formula; space group; theory; result
As1 Cr1 Se1; P213; DFT (PBEsol); "unit cell dimension a 6.026 Å; mass density 6.249 g/cm^3; average nearest-neighbor distance 2.464 Å; shortest interatomic contact 2.445 Å"
Ni1 Pt2 W1; I4/mmm; MACE-MPA-0 (machine-learned potential); volume per atom 14.4 Å³ per atom